crystal	symmetry	case	theory	remark	result
gas-phase dissociative ionization e⁻ + NbEtF4 → NbEtF3⁺ + F + 2 e⁻	-	-	ωB97M-V//ωB97X-D3(BJ)	not checked against measurements	E_th (thermochemical, 0 K) 12.65 eV
free-standing ZrO2 slab (parent phase: antipolar orthorhombic Pbca, orientation: (010), cation layers: 6)	-	indices in the a, b, c = 10.1, 5.3, 5.1 Å setting, adsorbate-free	one-shot HSE06 on r²SCAN+rVV10 orbitals and geometries	not checked against measurements; the k-mesh can miss a band edge	ionisation energy (mean of both faces) 8.92 eV; mean electron affinity of the two faces 4.07 eV; computed band gap (counting any surface states) 4.85 eV
diffusion of the Al vacancy along the Σ5 (210)[001] symmetric tilt grain boundary in CsCl-type RuAl	-	-	DFT (PBEsol)	not checked against measurements	[001] migration barrier 1.55 eV; [1-20] migration barrier 2.79 eV
gaseous Et2S	-	name: diethyl sulfide	ωB97X-D3(BJ)	-	C-H bond distance 1.101 angstrom; carbon–carbon bond length 1.524 angstrom; C-S bond distance 1.806 angstrom
H2 on Si-terminated CoSi2(111)	-	-	rev-vdW-DF2	this method missed its lab check on binding energies	Gibbs free energy change on adsorption (harmonic) at 200 °C and 10 Pa 0.61 eV; Gibbs free energy change on adsorption (harmonic) at 300 °C and 10 Pa 0.74 eV; Gibbs free energy change on adsorption (harmonic) at 400 °C and 10 Pa 0.86 eV
amorphous InGaO_x (In/Ga = 1/1)	-	O atom (bonded to 1 In and 2 Ga; 3.92 Å from the defect) at interstitial H (charge +1; as a hydroxyl; nearest metals Ga at 2.3 Å, Ga at 2.3 Å, Ga at 2.5 Å, Ga at 2.9 Å and In at 3.2 Å)	r2SCAN meta-GGA	not checked against measurements; a learned potential made the glass; without the cell's charged background, about 0.2 eV higher per unit of positive charge; with the core hole its sign may differ	ΔE_B(O 1s, initial state) with respect to the pristine-film O average 0.10 eV; initial-state chemical shift of the O 1s XPS binding energy from the same atom's defect-free value 0.29 eV
surface reaction C2H5_ads → CH3CH_ads + H_ads on single-crystal Mo(321)	-	-	RPBE//rev-vdW-DF2	-	forward activation barrier from the adsorbed reactant 1.06 eV
hydroxylated anatase TiO2(001) slab with 4.7 terminally bound OH per nm² of surface	-	Ti atom (in Cl3Ti; bonded to 3 Cl, and to 2 O of the surface) of the adsorbed product of the step O-H* + TiCl4 → O-TiCl3* + HCl, surface coverage 0.78 nm⁻²	r²SCAN on r²SCAN+rVV10 geometries	the real surface's full reconstruction is left out; the product may have lower forms; less sure, as electrons probably drifted into a level that the hole pulls down	Bader atomic charge q(Ti) in the core-hole final state, hole charge counted 1.89 e; ΔN_Bader of the adsorbate (core-hole state minus ground state, overestimates charge transfer) 0.52
reaction Rh(MeCp)(chd)(g) + 5/4 HCHO(g) → Rh(s) + 2 C6H6(g) + 5/4 CO(g) + 11/4 H2(g)	-	chd: 1,3-cyclohexadiene	RPBE//rev-vdW-DF2	this method missed its lab check, putting depositions too far uphill	reaction energy without zero-point or thermal corrections -0.16 eV; ΔG at 200 °C with each gas at 1 bar -2.99 eV; ΔG at 300 °C with each gas at 1 bar -3.46 eV; ΔG at 400 °C with each gas at 1 bar -3.94 eV
gaseous Sb(SH)2	-	name: bis(sulfanyl)antimony	B2GP-PLYP-D3(BJ)//ωB97X-D3(BJ)	not checked against measurements	first vertical ionization energy 7.33 eV; adiabatic ionization energy (AIE) 7.24 eV; electron affinity at the fixed neutral geometry 1.16 eV; adiabatic electron affinity (AEA) 1.79 eV; first VDE of the corresponding monoanion 1.94 eV
pristine Ru(0001) against a methylated amorphous SiO2 model of SiOCH bearing 2.8 Si-CH3 and 1.4 OH groups per nm²	-	initial uptake of bis(ethylcyclopentadienyl)ruthenium after the inhibitor 1,3-dimethylimidazol-2-ylidene (100 Pa; a full layer wherever it stays), precursor partial pressure 10 Pa	transition-state theory on rev-vdW-DF2//r²SCAN+rVV10 (no better than guessing on published processes)	this method missed its lab check on sticking probabilities; first steps on ideal surfaces, not a film's selectivity; one patch of a glass that a learned potential made; the slab may have a lower form; this approach missed its lab check on selectivity; uptake on Ru(0001) is rough; uptake on SiOCH may be too high	log10 of the uptake rate ratio of Ru(0001) to SiOCH at 250 °C -8.9; log10 of the uptake rate ratio of Ru(0001) to SiOCH at 350 °C -8.2
MgO	-	Mg vacancy defect (VMg), q = +1, S = 3/2, approximately C_2v symmetry	HSE06 hybrid DFT	HSE06, which gave the structure, may spread the hole too far	integrated spin density summed over all Mg sites -0.06 electrons; integrated spin density summed over all O sites 3.06 electrons
surface step Ir(C2H4)(acac)* → Ir(C2H4)* + acac* on the Ir(211) surface	-	acac: acetylacetonate	r²SCAN+rVV10//rev-vdW-DF2	this method puts whole depositions too far uphill	reaction energy at infinite separation of the adsorbed species -0.59 eV
free pair of neutral tin and xenon atoms	-	lowest state identified, spin-unrestricted SCF	scalar-relativistic r²SCAN	-	⟨S²⟩ value at R = 2.4 Å 2.01; ⟨S²⟩ value at R = 2.6 Å 2.01; ⟨S²⟩ value at R = 2.8 Å 2.01; ⟨S²⟩ value at R = 3 Å 2.01; ⟨S²⟩ value at R = 3.25 Å 2.01
sinoite (Si2N2O)	-	Al-H pair (Al(Si)–H(i)), charge 0, atom: O with 1 Si at 1.59 Å and 1 Al at 1.70 Å, 1.7 Å from the defect	PBEsol ΔSCF on r²SCAN geometries	such values missed their lab check	O 1s core-level shift (CLS) referenced to the ideal bulk crystal -0.91 eV
CaPdSn	Pnma	r2SCAN structure, axes b < a < c	HSE06 + Boltzmann transport with a constant mean free path	not checked against measurements	orbital magnetoresistance with the field perpendicular to the current (three-axis average, field × mean free path = 100 T nm) 1.6 %; orbital magnetoresistance with the field perpendicular to the current (three-axis average, field × mean free path = 1000 T nm) 36 %; orbital Δρ/ρ (B ∥ I, three-axis average, Bℓ = 100 T nm) 0.63 %; orbital Δρ/ρ (B ∥ I, three-axis average, Bℓ = 1000 T nm) 13 %
non-crystalline InGaZnO4	-	O atom (bonded to 2 In, 1 Ga and 1 Zn; 2.93 Å from the defect) at an O vacancy (charge 0; the missing O was bonded to 3 In and 1 Ga; nearest metals In at 1.5 Å, In at 2.1 Å, Ga at 2.5 Å, In at 2.8 Å and Ga at 3.5 Å)	LAK on r²SCAN geometries	such values missed their lab check; a learned potential made the glass	oxygen-17 quadrupolar coupling C_Q 4.18 MHz
CH3CH(CH2)CH3/γ-TiAl(110) (Al-terminated)	-	1.37 nm² surface supercell	rev-vdW-DF2	-	work function for an areal density of 0.7 adsorbates per nm² 4.35 eV; mean Bader partial charge summed over each adsorbate, at 0.7 adsorbates per square nanometer -0.74 e
orthorhombic Hf0.5Zr0.5O2 between TiN(111) electrodes with 5.6 more O per nm²	-	N atom (bonded to 4 Ti at 1.85 to 2.43 Å; 2.2 Å from the defect's centre; 0.4 Å into the electrode from the electrode's outer plane that the polarization points towards) at interstitial O (2.6 Å into the electrode from the electrode's outer plane that the polarization points towards) in a stack	r2SCAN meta-GGA	one small model of the interface; the oxide has a head-to-head domain wall	ground-state atoms-in-molecules (AIM) charge on N -1.54 e
4-layer stack of BN in Ab Ca Bc Cb stacking	-	registry given bottom first, anions in caps	rev-vdW-DF2	not checked against measurements	Δz between the facing atomic planes of layers 1 and 2 (bottom layer = 1) 3.273 angstrom; Δz between the facing atomic planes of layers 2 and 3 (bottom layer = 1) 3.260 angstrom; Δz between the facing atomic planes of layers 3 and 4 (bottom layer = 1) 3.285 angstrom
hydroxylated α-quartz SiO2(0001) (9.7 geminal OH/nm²)	-	Zr atom (in C8H25N4Zr; bonded to 4 N, and to O of the surface) of reacted Zr(NMe2)4 (turned into C8H25N4Zr (with H from the slab, on O)), surface coverage 0.70 nm⁻²	PBEsol ΔSCF on r²SCAN+rVV10 geometries	its lab check passed, but had no case like this; its calibration, in a metal, may not carry over; other products may be lower; less sure for a transition metal in a compound	Zr 3d5/2 binding energy (referenced to the vacuum level of the adsorbate-free surface, calibrated to one measured line) 185.26 eV
gas-phase electron-impact dissociative ionization e + C3F3 → CF2C⁺ + CF + 2e	-	parent molecule: trifluoropropargyl radical	CCSD(T)//ωB97X-D3(BJ)	not checked against measurements	E_th (thermochemical, 0 K) 15.96 eV
NbN	P-6m2	neutral N vacancy defect (VN)	PBEsol on r²SCAN geometries	not checked against measurements	E_f (N2 reference) 4.64 eV
gas-phase reaction GaEt3(OMe2) → GaEt3 + Me2O	-	-	r²SCAN-D4//PBE0-D3(BJ)	this method missed its lab check	bond-breaking enthalpy at 298 K 50.4 kJ mol⁻¹
amorphous oxide with a metal composition of In:Ga:Zn = 1:1:4	-	O atom (of a hydroxyl; neighbours Zn at 2.16 Å (which has 5 O), In at 2.20 Å (6 O), In at 2.26 Å (6 O); H at 0.977 Å; 0.98 Å from the defect) at interstitial H (charge +1; as a hydroxyl; nearest metals Zn at 2.5 Å, Zn at 2.5 Å, In at 2.6 Å, Zn at 2.7 Å and In at 2.7 Å)	LAK with a full core hole on r²SCAN geometries	such values missed their lab check; a learned potential made the glass; includes a lasting rearrangement of the glass	change in oxygen K-edge X-ray absorption onset energy from that of the same atom without the defect 1.90 eV; O K-edge absorption centroid shift relative to the same atom without the defect 1.05 eV
gaseous MoOCl(NEt2)⁻	-	doublet, anion of: chloro(diethylamido)oxomolybdenum	B2GP-PLYP-D3(BJ)//ωB97X-D3(BJ)	-	quartet–doublet electronic energy gap (E_Q − E_D) 0.31 eV
cyclo-[CCCHCHCH] on Si-terminated Mo3Si(110)	-	-	rev-vdW-DF2	this method missed its lab check	E_form using CH4 gas and H2 gas as references 5.85 eV
excess Ga atom in non-crystalline SiO2	-	q = +2, E_F = E_g/2 above the VBM, average of the lowest-energy sites of all cells	r²SCAN+rVV10 on r²SCAN geometries	not checked against measurements; a learned potential made the glass	heat of solution relative to bulk Ga 3.81 eV; insertion energy relative to an isolated Ga atom 0.78 eV
fragmentation of an isolated BH(AsH3) molecule into BH⁻ and AsH3 upon electron attachment	-	-	B2GP-PLYP-D3(BJ)//ωB97X-D3(BJ)	not checked against measurements; a ground state's spin is unsure; a species has a lower, rearranged form; the neutral has a lower form	E_th (thermochemical, 0 K) 0.25 eV
Σ11 (77-1)/(-5-57)[1-10] asymmetric tilt grain boundary in diamond-cubic C	-	-	r2SCAN meta-GGA	not checked against measurements; a lower structure may exist	ideal work of separation 6.84 J/m2
reactant complex of the gas-phase ligand exchange Ru(C2H5)Cp(CO)2 + AlCl3 → Ru(C2H5)Cl(CO)2 + AlCpCl2	-	in the singlet electronic state	ωB97M-V//ωB97X-D3(BJ)	not checked against measurements	H(298 K) − ΣH(free reactants, 298 K) -58.7 kJ mol⁻¹
(2×1)-reconstructed Si0.5Ge0.5(100) surface with each dimer atom capped by a single H	-	band of the Si-H stretch of SiH bonded to three Ge (one mode per cell) at the reacting site before the step Si-H* + SiMe3(NMe2) → Si-SiMe3* + HNMe2, 1.2 nm² supercell	DFT (PBEsol)	one random arrangement of the alloy	average bond length for the stretching mode 1.506 angstrom